Within r2SCAN, AsPSiZn in I2_12_12_1, orthorhombic is found to have a largest Pockels coefficient of 2.73 pm/V, a largest n3r of 88.7 pm/V and a largest n3r over the permittivity along the field of 7.46 pm/V.
GaOSbSr in P6_3mc, hexagonal was studied in r2SCAN, where its largest Pockels coefficient equals 1.79 pm/V, its largest n3r equals 33.9 pm/V and its largest n3r over the permittivity along the field equals 2.56 pm/V.
Ba5In4S7Te4 in Imm2, orthorhombic was studied in r2SCAN and r2SCAN+rVV10, where its largest Pockels coefficient equals 2.03 pm/V, its largest n3r equals 27.5 pm/V and its largest n3r over the permittivity along the field equals 2.37 pm/V.
Within r2SCAN and r2SCAN+rVV10, AgGaSe4Sn in I-4, tetragonal is found to have a largest Pockels coefficient of 6.15 pm/V, a largest n3r of 129 pm/V and a largest n3r over the permittivity along the field of 12.8 pm/V.
CuMg2GaSe4 in I-42m was studied in r2SCAN, where its largest Pockels coefficient equals 1.36 pm/V, its largest n3r equals 21.7 pm/V and its largest n3r over the permittivity along the field equals 2.58 pm/V.
Mg4Te3Se in R3m was studied in r2SCAN and r2SCAN+rVV10, where its largest Pockels coefficient equals 1.15 pm/V, its largest n3r equals 12.2 pm/V and its largest n3r over the permittivity along the field equals 1.69 pm/V.
Within r2SCAN, ClCsO3 in R3m, rhombohedral is found to have a largest Pockels coefficient of 2.66 pm/V, a largest n3r of 10.4 pm/V and a largest n3r over the permittivity along the field of 1.93 pm/V.
Within r2SCAN, Mg2O6TeZn in R3, rhombohedral is found to have a largest Pockels coefficient of 3.86 pm/V, a largest n3r of 26.4 pm/V and a largest n3r over the permittivity along the field of 1.64 pm/V.
Within r2SCAN, ordered Sr0.75Ca0.25SnO3 in Pm, monoclinic is found to have a largest Pockels coefficient of 0.39 pm/V, a largest n3r of 3.06 pm/V and a largest n3r over the permittivity along the field of 0.18 pm/V.
F2OTe in P2_1, monoclinic was studied in r2SCAN and r2SCAN+rVV10, where its largest Pockels coefficient equals 12.7 pm/V, its largest n3r equals 71.5 pm/V and its largest n3r over the permittivity along the field equals 5.06 pm/V.
Ag3NbS4 in P-43m was studied in r2SCAN and r2SCAN+rVV10, where its largest Pockels coefficient equals 0.46 pm/V, its largest n3r equals 4.89 pm/V, its largest n3r over the permittivity along the field equals 0.94 pm/V and its refractive index equals 2.197.
Ba2MoO5 in P1, triclinic was studied in r2SCAN, where its largest Pockels coefficient equals 0.97 pm/V, its largest n3r equals 5.68 pm/V and its largest n3r over the permittivity along the field equals 0.55 pm/V.
Within r2SCAN, orthorhombic GeMgN2 is found to have a largest Pockels coefficient of 0.82 pm/V, a largest n3r of 8.33 pm/V and a largest n3r over the permittivity along the field of 0.89 pm/V.
Within r2SCAN and r2SCAN+U, CoO4SrY in I4mm, tetragonal is found to have a largest Pockels coefficient of 6.32 pm/V, a largest n3r of 93.3 pm/V and a largest n3r over the permittivity along the field of 7.03 pm/V.
CdP2 in I4_122, tetragonal was studied in r2SCAN, where its largest Pockels coefficient equals 0.00 pm/V, its largest n3r equals 0.08 pm/V and its largest n3r over the permittivity along the field equals 0.01 pm/V.
Within r2SCAN and r2SCAN+rVV10, CuGaSe4Sn in I-4, tetragonal is found to have a largest Pockels coefficient of 6.43 pm/V, a largest n3r of 180 pm/V and a largest n3r over the permittivity along the field of 15.6 pm/V.